DFT results

At the HSE12s level, RbFeSe2 (space group C2/c) (+1.6% biaxial strain in the (010) plane, other dimensions held) shows a calculated bandgap of 2.38 eV.
According to LDA, Ba2Lu2O5 (space group P4/mmm) has a calculated bandgap of 1.91 eV.
According to LDA, TiCu2Ga (space group Fm-3m) (on the lattice of TiCu2Al) has a calculated bandgap of 0.00 eV.
According to r2SCAN, WTiSiGe3 (space group Cm) has a calculated bandgap of 0.00 eV.
According to HSE06, Ge2Si (space group P3m1) (-2.25% biaxial strain in the (0001) plane) has a calculated bandgap of 0.89 eV.
At the CAM-B3LYP level, Li2MgThTe4 (space group P2/m) shows a calculated bandgap of 4.31 eV.
According to LDA, TaAuCuZn (space group F-43m) (on the lattice of HfAuCuZn) has a calculated bandgap of 0.00 eV.
At the MGGAC level, AuCu2SbS4 (space group I-42m) shows a calculated bandgap of 0.00 eV.